{"formula": "TaNbWRu", "sg": "F-43m", "case": "(110) surface, 9.0 Å film", "xc": "HSE06", "work function Φ [eV]": 4.6}
{"formula": "Ga₄IrFeY₂", "sg": "Amm2, No. 38", "case": "(010)-oriented surface, film thickness 8.4 Å", "xc": "HSE06", "remark": "not the ground state", "work function Φ [eV]": 4.0}
{"formula": "Sn₂Lu", "case": "(001)-oriented film, thickness of about 8 Å, with substitution of the outermost Lu by Sc", "xc": "r2SCAN", "work function Φ [eV]": 4.0}
{"formula": "BaLaAu4", "sg": "I-4m2", "case": "(100) surface, 6.3 Å film", "xc": "PBEsol", "work function Φ [eV]": 3.3}
{"formula": "La4Ir2Rh", "sg": "C2/m", "case": "(110) surface, 12.2 Å film", "xc": "r2SCAN+D3(BJ)", "work function Φ [eV]": 2.5}
{"formula": "ScLa₂Ge₂", "case": "(100)-oriented film, approximately 8 Å thick, indexed in the ordered unit cell, with Lu on the outermost La sites", "xc": "optB88-vdW", "work function Φ [eV]": 3.1}
{"formula": "PdCoZr₄", "sg": "P4/mcc, No. 124", "case": "(101)-oriented surface, film thickness 6.2 Å", "xc": "LDA", "work function Φ [eV]": 3.3}
{"formula": "Ni₂Pt₄Co₃", "sg": "C2/m, No. 12", "case": "(100)-oriented surface, film thickness 7.8 Å", "xc": "HSE06", "work function Φ [eV]": 4.4}
{"formula": "CuWTa₂", "case": "(110)-oriented film, thickness of about 9 Å, with substitution of the outermost Cu by Pt", "xc": "MS-B86bl", "work function Φ [eV]": 4.7}
{"formula": "InAuSc", "sg": "P6₃/mmc, No. 194", "case": "(10-10)-oriented surface, film thickness 12.4 Å", "xc": "r2SCAN+D3(BJ)-ATM", "work function Φ [eV]": 3.1}
{"formula": "PdMnS₂", "sg": "R-3m, No. 166", "case": "(10-10)-oriented surface, film thickness 5.4 Å", "xc": "PBEsol", "work function Φ [eV]": 5.4}
{"formula": "Sn₆Cu₃AuCo₂", "sg": "P312, No. 149", "case": "(11-20)-oriented surface, film thickness 7.0 Å", "xc": "AM05", "work function Φ [eV]": 4.0}